Compound	Case	Functional	Remark	Result
initially adsorbate-free Al(110) slab with Cl added at an areal density of 8.9 nm⁻²	recoil ejection of AlCl2 from the surface, E_recoil = 3.123 eV applied to AlCl2 as a whole along the outward surface normal, 2 Al-Cl surface bonds, Al 1.66 Å below the topmost atom, 0.90 nm² cell, 0 K, single trajectory, desorbing fragment = kicked atoms and any ligands dragged along, minus those lost	r²SCAN molecular dynamics	may be off, as the trajectory didn't conserve energy well	rise of the departing fragment (at 251.86 fs) 3.51 Å; rise of the departing fragment (at 318.06 fs) 4.01 Å; rise of the departing fragment (at 582.97 fs) 4.51 Å
m-HfO2(-111) surface, modified from bare by replacing O with 2 Cl (0.8 nm⁻²)	recoil ejection of HfCl2 from the surface, single trajectory, E_recoil = 17.1 eV, HfCl2 with its bridging ligands kicked collectively along the outward normal, 5 Hf–O + 3 Cl–Hf bonds to the surface, Hf depth 1.77 Å below the top atom, cell area 1.31 nm², 0 K, leaving fragment = kicked atoms + ligands still attached − any lost	r²SCAN molecular dynamics	may be off, as the trajectory didn't conserve energy well	rise of the departing fragment (at 167.02 fs) 3.50 Å; rise of the departing fragment (at 238.08 fs) 4.02 Å; rise of the departing fragment (at 337.06 fs) 4.50 Å; rise of the departing fragment (at 457.06 fs) 5.01 Å
monolayer of MoS2, then modified (S replaced by 2 O: 11.5 per nm²)	recoil ejection of MoO4 from the surface, kick along the outward normal to the group MoO4 as a whole with ligands that it shared with its neighbours, which has 2 Mo-O and 3 O-Mo bonds to the surface and whose Mo lies 1.85 Å below the highest atom, 1.40 nm² cell at 0 K, one trajectory after a recoil of 24.06 eV, the departing fragment being the kicked atoms with any ligands that hung on them, less any that have broken away	r²SCAN molecular dynamics	-	rise of the departing fragment (at 190.41 fs) 6.51 Å; rise of the departing fragment (at 215.84 fs) 7.02 Å
Si0.5Ge0.5(100)-(2×1), with one H on each dimer atom, then modified (H replaced by F: 4.9 per nm²)	recoil ejection of F from the surface, kick along the outward normal to the F atom, which has 1 F-Si bond to the surface and is outermost, 1.22 nm² cell at 0 K, one trajectory after a recoil of 5.167 eV, the departing fragment being the kicked atoms with any ligands that hung on them, less any that have broken away	r²SCAN molecular dynamics	may be off, as the trajectory didn't conserve energy well	rise of the departing fragment (at 7.72 fs) 0.53 Å; rise of the departing fragment (at 16.59 fs) 1.02 Å; rise of the departing fragment (at 48.09 fs) 1.52 Å; rise of the departing fragment (at 67.59 fs) 2.02 Å; rise of the departing fragment (at 193.59 fs) 2.50 Å